Calculated properties

Formula, Symmetry, Case, Method, Remark, Cl 2p core-level shift with respect to Cl_C in the +3 charge state [eV]
4H-SiC, P6_3mc, "Be–Cl complex (Be_Si–Cl_C), 4H polytype, charge -1, on the Si site with 4 C at 1.88 to 1.89 Å and the C site with 4 Si at 1.88 to 1.90 Å, atom: Cl with 3 Si at 2.20 to 2.64 Å and 1 Be at 2.22 Å, part of the defect", HSE06 ΔSCF on r2SCAN geometries, "such values missed their lab check, which had only other elements", -2.32